{"compound": "ordered Mg0.5Zn0.5Te", "space_group": "Pmn2_1", "method": "r2SCAN+rVV10", "formation energy [eV/atom]": -0.77}
{"compound": "TiSnO4", "space_group": "Cmmm", "method": "r²SCAN", "formation energy [eV/atom]": -2.57}
{"compound": "MnSc2O4", "space_group": "Fd-3m", "method": "HSE06", "formation energy [eV/atom]": -3.22}
{"compound": "YCuPb", "space_group": "P6_3mc", "method": "r²SCAN", "formation energy [eV/atom]": -0.51}